First-principles data

With HSE06 hybrid DFT, we obtain for the Σ35 (513)[11-2] symmetric tilt grain boundary in diamond-cubic Si (remark: not checked against measurements) a work of separation of 3.00 J/m².
With HSE06 on r²SCAN+rVV10 geometries, we obtain for the 180° domain wall on the (21-30) plane in wurtzite MgTe (IDB* inversion domain boundary, kinks every 2½ unit cells, wall step by motion of these kinks, biaxial strain of -3% normal to the c axis) (remark: not checked against measurements) a wall energy of 92.5 mJ/m² and a barrier for the whole wall to move one step of 67.9 mJ/m².
Calculations on a freestanding ZnO thin film with (0001) orientation and 3 cation layers derived from the wurtzite structure (P63mc) (2×2 slab model with a 36 Å² cross section, F⁻/H⁺ added to the positive/negative side, 2 per side) with PBEsol on r²SCAN+rVV10 geometries (remark: not checked against measurements; rough, as the bare film leaves this phase) yield an energy change from the bare film (per pair of charges put on the faces, taking up HF, negative if favorable) of -1.342 eV.
With HISS, we obtain for a near-interface N dangling bond back-bonded to two Si for Si3N4 on polar GaN faces (3.3 Å into the amorphous Si3N4 from interface 2, the N face, (000-1), of GaN against Si3N4, total charge 0, reaction: N-H → bare N + H on a nearby anion) (remark: one path at one site in one model; the reactants have a lower arrangement; not checked against measurements) a forward barrier of 1.84 eV and a reaction energy (final less initial state) of 1.31 eV.
With ωB97M-V//ωB97X-D3(BJ), we obtain for the gas-phase dissociation TiCl4(NH3) → TiCl3(NH3) + Cl (remark: not checked against measurements) a bond dissociation energy at 0 K of 2.98 eV.
With HSE06 hybrid DFT, we obtain for H_{i} in zinc-blende gallium phosphide in F-43m, no. 216 (most favourable atomic arrangement for each defect charge) (remark: not checked against measurements) a transition level above valence band (+1/-1) of 1.31 eV, a pressure coefficient of the transition level's height above the valence band (+1/-1) of -30 meV/GPa and a pressure coefficient of the transition level's depth below the conduction band (+1/-1) of 10 meV/GPa.
Calculations on a Zn atom (bonded to 4 O; 3.05 Å from the defect) at an O vacancy holding one H (charge +1; as H on metal; the missing O was bonded to 3 In; nearest metals In at 2.1 Å, In at 2.3 Å, In at 2.4 Å, In at 2.9 Å and Zn at 3.2 Å) in amorphous 10:1:1 indium-gallium-zinc oxide with HSE06 on r²SCAN geometries (remark: such values missed their lab check; a learned potential made the glass) yield a quadrupole coupling C_Q of ⁶⁷Zn of 19.2 MHz.
With r²SCAN+rVV10, we obtain for a slab model of the orthorhombic Pca21 ZrO2 (111) surface (free-standing, 5 cation layers) (polar axis c, in-plane lattice relaxed, with areas as cut, with 1 × (OH⁻ added on the positive face and H⁺ added on the negative face) per 46 Å² cell) (remark: not checked against measurements) a mean bond length in cation layer 1 (counted from the polarization's positive face) of 2.145 Å, a mean bond length in cation layer 2 (counted from the polarization's positive face) of 2.141 Å, a mean bond length in cation layer 3 (counted from the polarization's positive face) of 2.139 Å, a mean bond length in cation layer 4 (counted from the polarization's positive face) of 2.138 Å and a mean bond length in cation layer 5 (counted from the polarization's positive face) of 2.115 Å.
Calculations on the gas-phase dissociative electron attachment e⁻ + dmap → (CH3)2NCH2CHCH3 + O⁻ (parent molecule: 1-dimethylamino-2-propoxyl radical) with CCSD(T)//ωB97X-D3(BJ) (remark: not checked against measurements) yield a thermochemical threshold energy at 0 K of 2.56 eV.
Calculations on an O atom (bonded to 1 H at 0.99 Å and 2 Si at 1.74 to 1.75 Å; bonded to the added H; 3.5 Å into the amorphous SiO2 from the interface) at interstitial H (charge +1; 4.3 Å into the amorphous SiO2 from the interface) in a stack of SiO2 layer on the (110) surface of silicon with r²SCAN ΔSCF on HSE06 geometries (remark: atoms' shifts narrowly missed their lab check; one small model of the interface) yield a core-level O 1s binding-energy shift (relative to the mean line inside the amorphous SiO2 without the defect) of 3.73 eV.
Calculations on the gas-phase dissociative electron attachment e⁻ + mmp → CH3OCH2C(O)CH3 + CH3⁻ (parent molecule: 1-methoxy-2-methyl-2-propoxyl radical) with PBE0-D3(BJ)//ωB97X-D3(BJ) (remark: not checked against measurements) yield a thermochemical threshold energy at 0 K of 0.40 eV.
With r2SCAN meta-GGA, we obtain for an O atom (neighbours In at 2.07 Å (which has 4 O), In at 2.26 Å (6 O), In at 2.30 Å (5 O), In at 2.33 Å (5 O); 2.94 Å from the defect) at an O vacancy (charge +1; the missing O was bonded to 3 In; nearest metals In at 2.1 Å, In at 2.4 Å, In at 3.2 Å, In at 3.3 Å and Ga at 3.5 Å) in amorphous 3:2:1 indium-gallium-zinc oxide (remark: a learned potential made the glass; it may ionize in a larger cell; this form is never the stable one in HSE06) a net s spin on the atom (in its PAW sphere) of 0.010 electrons and a net p spin on the atom (in its PAW sphere) of 0.013 electrons.
With r2SCAN meta-GGA, we obtain for indium phosphide (InP) in F-43m, no. 216 (relaxed [111] tensile loading at a fixed hydrostatic pressure of 8 GPa, with the pressurized crystal as the stress and strain reference) a distance between the In-P neighbours that the load stretches most (at 12.5% tensile strain) of 2.626 Å, a distance between the In-P neighbours that the load stretches most (at 15% tensile strain) of 2.674 Å, a distance between the In-P neighbours that the load stretches most (at 17.5% tensile strain) of 2.731 Å, a distance between the In-P neighbours that the load stretches most (at 20% tensile strain) of 2.787 Å, a distance between the In-P neighbours that the load stretches most (at 22.5% tensile strain) of 2.860 Å and a distance between the In-P neighbours that the load stretches most (at 23.8% tensile strain) of 2.905 Å.
With rev-vdW-DF2, we obtain for CNH(ads) → NH(ads) + C(ads) on Si-terminated Mo3Si(110) (remark: this method missed its lab check) an activation barrier from the adsorbed reactant of 1.12 eV.
Calculations on gaseous SiMeCl (name: chloro(methyl)silicon) with ωB97M-V//ωB97X-D3(BJ) yield a Si 3p share of the orbital emptied by vertical ionization of 36 %, a Si 3s share of the orbital emptied by vertical ionization of 26 %, a C 2p share of the orbital emptied by vertical ionization of 15 %, a Cl 3p share of the orbital emptied by vertical ionization of 14 % and a root-mean-square radius of the orbital emptied by vertical ionization of 1.8 Å.
Calculations on an isolated pair of neutral V and Co atoms (lowest electronic state found, spin-unrestricted) with scalar-relativistic r²SCAN yield a net number of unpaired spins (1.3 Å apart) of 2, a net number of unpaired spins (1.4 Å apart) of 2, a net number of unpaired spins (1.5 Å apart) of 2 and a net number of unpaired spins (1.6 Å apart) of 2.
With LAK ΔSCF on r²SCAN geometries, we obtain for a Zn atom (neighbours O at 1.93, 1.94 and 1.97 Å; H at 1.69 Å; nearest metal Zn at 2.79 Å; 1.69 Å from the defect) at an O vacancy holding one H (charge +1; as H on metal; the missing O was bonded to 1 In, 1 Ga and 1 Zn; nearest metals In at 1.7 Å, Ga at 2.1 Å, Zn at 2.2 Å, Zn at 2.8 Å and Ga at 3.0 Å) in amorphous InGaZnO4 (cooled at 3 K/ps) (remark: not checked against measurements; a learned potential made the glass; without the cell's charged background, about 0.2 eV higher per unit of positive charge) a core-level Zn 2p binding-energy shift (relative to its element's mean in the defect-free film) of 0.13 eV.
Calculations on bis(ethylbenzene)molybdenum adsorbed on a full inhibitor layer of bis(dimethylamino)dimethylsilane (bound by SiMe2(NMe2)2 + H* → SiC4H12N* + C2H7N; 1.8 per nm²) on amorphous Al2O3 with 7.2 OH per nm² (1.11 nm² cell) with HSE06-D3(BJ)//r²SCAN+rVV10 (remark: not checked against measurements; crowded by its periodic images; one patch of a glass that a learned potential made; the slab has a lower form) yield a molecular adsorption energy (negative if bound) of -0.88 eV.
With r²SCAN+rVV10, we obtain for the reaction [C2H5O]* + Hf(NMe2)4 → NMe2* + [C2H5O]Hf(NMe2)3 (Hf(NMe2)4 = tetrakis(dimethylamido)hafnium) at a full inhibitor layer of ethanol (bound by EtOH + OH* → C2H5O* + H2O; 5.9 per nm²) on amorphous HfO2 with 6.7 OH per nm² (1.19 nm² cell) (remark: not checked against measurements; from a constrained structure, not a true saddle; one patch of a glass that a learned potential made) a transition-state energy (relative to the separated reactants) of 1.57 eV and an activation barrier (from the adsorbed state) of 2.41 eV.
With r²SCAN+rVV10, we obtain for perovskite (CaTiO3)_8 containing 6 Ca-site La and 6 Ti-site Al (one quasi-random cell, stress-free, space group Amm2, pseudocubic axes a ≤ b ≤ c) (remark: not checked against measurements) a lattice constant a of 3.787 Å, a lattice constant b of 3.800 Å, a lattice constant c of 3.800 Å, a volume per formula unit of 54.68 Å³, a mean bond angle at the anions that join octahedra of 167.0 degrees and a largest deviation of a cell angle from 90° of 0.1 degrees.
Calculations on one Au atom on free-standing monolayer 1H-MoS2 with a vacancy of one Mo and all its six S neighbours (where it lands) with r²SCAN+rVV10 (remark: this method missed its lab check) yield a distance from the sheet's mid-plane of 0.01 Å.
With r2SCAN meta-GGA, we obtain for an added Co atom in a-GeSe2 (averaged over cells with only the lowest-energy site of each counted) (remark: not checked against measurements; a learned potential made the glass; the guest binds to a flaw of the glass in some cells; inside a band) a transition level above valence band (+2/0) of -0.03 eV.
With rev-vdW-DF2, we obtain for one Cl atom filling a monovacancy 4.6 Å beneath the Mo(100) surface a height of Cl above the clean surface's top atoms of -4.14 Å, a displacement of Cl from the lattice site of 0.45 Å, a distance from Cl to the nearest Mo of 2.45 Å, a Bader charge of Cl of -0.74 e and a largest displacement of a host atom of 0.16 Å.
Calculations on H_{i} in hafnon (hafnium silicate) (charge 0, spin 1/2, about C2 symmetry, nucleus: Hf with 8 O at 2.11 to 2.26 Å, 4.14 Å from the atom with the most spin, mean of 2 alike) with HSE06 hybrid DFT (remark: this charge is never the stable one) yield a net spin on the atom (in its Voronoi cell) of 0.007 electrons, a net p spin on the atom (in its PAW sphere) of 0.001 electrons and a net d spin on the atom (in its PAW sphere) of 0.006 electrons.